Computed values

## Be₂Si in #225
r²SCAN results
net magnetic moment: 0.0 μB/atom

## BeCr2O4 in Pnma
HSE results
net magnetic moment: 0.0 μB/atom